With r²SCAN+rVV10, we obtain for Gd1 I6 Sb1 [No. 146] a mass density of 5.12 g/cm³, a formation energy ΔE_cp relative to the most competing phases of 2 meV/atom and an atomization energy per atom of 2.95 eV atom⁻¹.